DFT results

orthorhombic HfO₂ (Pbcn, nonpolar) doped with 12.5 cation% Y and 6.25 anion% F, fully relaxed Hf₂₈Y₄O₆₀F₄ supercell, one special quasi-random structure by HSE06 on r2SCAN+rVV10 geometries (remark: not checked against measurements) => HOMO energy relative to the polar Pca2_1 phase, anion-aligned -0.33 eV, conduction-band offset relative to the polar Pca21 phase (anion-aligned) 0.30 eV